Calculated properties

* NpPt3 in P6_3/mmc, neutral platinum vacancy (site 1 of 2), supercell size: 32 atoms, chemical potential limit: Np-rich: DFT (PBEsol) defect formation energy 0.75 eV
* Mo4Al3 in I4/mmm, neutral molybdenum vacancy (next to 5 Al and 9 Mo), supercell size: 35 atoms, chemical potential limit: Al-rich: AM05 (remark: doubtful: it includes the strain energy of another functional's geometry) defect formation energy 2.03 eV
* ScAgCuAl in F-43m, neutral Ag-on-Al antisite, 32-atom cell, from the pure elements: LAK (remark: doubtful: it includes the strain energy of another functional's geometry) defect formation energy 1.16 eV
* Pb6CdSnS8 in P2/m, neutral tin antisite on the sulfur site (next to 1 Cd and 5 Pb), 32-atom cell, chemical potentials of the pure elements: SCAN+rVV10 (remark: doubtful: it includes the strain energy of another functional's geometry) defect formation energy 2.81 eV
* ordered PbS0.75Te0.25 in Cm, neutral sulfur vacancy (4-fold site), 32-atom cell, chemical potentials of the pure elements: rVV10 defect formation energy 2.39 eV
* NbW3SSe7 in Pm, neutral tungsten vacancy (site 3 of 3), 24-atom cell, chemical potentials of the pure elements: r2SCAN meta-GGA (remark: doubtful: it includes the strain energy of another functional's geometry) defect formation energy 4.52 eV
* Ac2PH2Br in P-3m1, neutral actinium vacancy, 24-atom cell, chemical potentials of the pure elements: MS1 (remark: doubtful: it includes the strain energy of another functional's geometry) defect formation energy 7.08 eV
* ordered In0.5Ga0.125Al0.375P in Pm, neutral indium vacancy (site 4 of 4), 32-atom cell, chemical potentials of the pure elements: r2SCAN meta-GGA (remark: doubtful) defect formation energy 4.39 eV
* La2Zn2In3 in P21/m, neutral La vacancy (12-fold site), 28-atom cell, from the pure elements: DFT (PBEsol) defect formation energy 3.58 eV
* ordered NiSe1.5S0.5, neutral nickel antisite on the selenium site (site 3 of 3) in a sheet, 36-atom cell, chemical potentials of the pure elements: WC (remark: doubtful: it includes the strain energy of another functional's geometry) defect formation energy 1.90 eV
* CrAl in P4/nmm, neutral hydrogen at an interstitial site, supercell size: 32 atoms, chemical potential limit: Al-rich: HSE06 hybrid DFT (remark: doubtful: it includes the strain energy of another functional's geometry) defect formation energy 0.03 eV
* BaMg2LaCo in P4/mmm, neutral lanthanum antisite on the magnesium site, 30-atom cell, chemical potentials of the pure elements: PET-OMat-S (machine-learned potential) defect formation energy 0.49 eV